Computed values

polar orthorhombic (Pca21) HfO2 with Sr on 3.12% of the cation sites, compensating vacancies on 1.56% of the O sites and uncompensated vacancies on 3.12% of the O sites, stress-free, one quasi-random Hf31SrO61 cell, uniform polarization reversal with oxygen crossing the cation planes, through Pbcm by r2SCAN+rVV10 → average volume per cation in the transition-state structure 32.25 Å3, calculated band gap (at the transition state) 1.59 eV
wurtzite AlN alloyed with Mg and Hf at 16.7% and 16.7% of the cation sites, respectively, (0001) layer under equibiaxial strain of -3%, one Al32Mg8Hf8N48 special quasi-random cell, domain-wall-free polarity inversion through the h-BN-like layered structure by r2SCAN+rVV10 → average volume per cation in the transition-state structure 20.09 Å3, c/a (TS) 1.500, calculated band gap (at the transition state) 1.53 eV
layered hexagonal (held flat) ZnO with Be on 8.33% of the cation sites, clamped to the wurtzite phase's (0001) plane at -1% biaxial strain, one quasi-random Zn44Be4O48 cell by r2SCAN+rVV10 → unit-cell volume per cation site 21.71 Å3, ratio of the c to the a lattice parameter 1.610, average biaxial film stress σf (compressive negative) -19.1 GPa
GaN with dual cation substitution by Li (4.17%) and P (4.17%) in the layered-hexagonal (h-BN-type) phase, layers held planar, fully relaxed, single Ga44Li2P2N48 SQS by r2SCAN+rVV10 → unit-cell volume per cation site 22.10 Å3, ratio of the c to the a lattice parameter 1.454
polar orthorhombic (Pca21) ZrO2 with Zn on 6.25% of the cation sites and Mo on 6.25% of the cation sites, σ = 0, Zr28Zn2Mo2O64 SQS (one configuration), lowest path found for P reversal of 32 f.u., no constraint on the path by r2SCAN+rVV10 (remark: the saddle is unconfirmed) → average volume per cation in the transition-state structure 34.17 Å3, calculated band gap (at the transition state) 2.52 eV
polar orthorhombic (Pca21) HfO2 with Gd on 6.25% of the cation sites and compensating vacancies on 1.56% of the O sites, (111) film at -2% biaxial strain, one quasi-random Hf30Gd2O63 cell, uniform polarization reversal through the tetragonal structure by r2SCAN+rVV10 (remark: 4f levels left out) → average volume per cation in the transition-state structure 33.24 Å3, calculated band gap (at the transition state) 4.19 eV
non-polar orthorhombic (Pbcn) HfO2 with Eu on 6.25% of the cation sites and compensating vacancies on 1.56% of the O sites, stress-free, one quasi-random Hf30Eu2O63 cell by r2SCAN+rVV10 → unit-cell volume per cation site 36.38 Å3
zinc blende AlN with Ga on 8.33% of the cation sites and Lu on 8.33% of the cation sites, stress-free, one quasi-random Al40Ga4Lu4N48 cell by r2SCAN+rVV10 → unit-cell volume per cation site 21.83 Å3
polar orthorhombic (Pca21) Hf0.5Zr0.5O2 with Sr on 6.25% of the cation sites and compensating vacancies on 3.12% of the O sites, clamped to the polar phase's (111) plane at -2% biaxial strain, in its own lowest orientation, one quasi-random Hf15Zr15Sr2O62 cell by r2SCAN+rVV10 → unit-cell volume per cation site 33.41 Å3, average biaxial film stress σf (compressive negative) -7.0 GPa
Se-for-anion substituted Pca21 Hf0.5Zr0.5O2, 1.56% of the anion sites, fully relaxed, one Hf16Zr16O63Se SQS, uniform shift-across (SA) switching path through Pbcm, O passing through the cation planes by r2SCAN+rVV10 → average volume per cation in the transition-state structure 33.20 Å3, calculated band gap (at the transition state) 3.51 eV
Sc/Cl co-substituted polar orthorhombic Hf0.5Zr0.5O2, Sc at 6.25% of the cation sublattice and Cl at 3.12% of the anion sublattice, fully relaxed, single Hf15Zr15Sc2O62Cl2 SQS by r2SCAN+rVV10 → unit-cell volume per cation site 33.99 Å3, mean polar displacement of the anions from their fluorite sites 0.298 Å
vacancy-compensated Y-doped Hf0.5Zr0.5O2 in the antipolar Pbca structure, 12.5% Y on cation sites, 3.12% V_O on O sites, epitaxially strained to the (001) plane of the polar phase at +2% biaxial strain, in its own lowest-energy orientation, single Hf14Zr14Y4O62 SQS by r2SCAN+rVV10 → unit-cell volume per cation site 34.70 Å3, average biaxial film stress σf (compressive negative) 5.7 GPa